First-principles data

## germanium disulphide (GeS2) (P4_2/nmc)
a model fitted to full electron-phonon transport (PBEsol, on bands fitted to HSE06's) results
maximum p-type power factor (direction-averaged, from a model fitted to full matrix elements): 12 μW/(cm K²)

## dysprosium orthoaluminate (DyAlO3) (Pnma)
a model fitted to full electron-phonon transport (PBEsol, on bands fitted to HSE06's) results
maximum p-type power factor (direction-averaged, from a model fitted to full matrix elements): 8.1 μW/(cm K²)
n-type PF_max (averaged over directions, model fitted to full electron-phonon matrix elements): 2.7 μW/(cm K²)

## wurtzite BeSe (P63mc)
a model fitted to full electron-phonon transport (PBEsol, on bands fitted to HSE06's, with spin-orbit coupling) results
maximum p-type power factor (direction-averaged, from a model fitted to full matrix elements): 15 μW/(cm K²)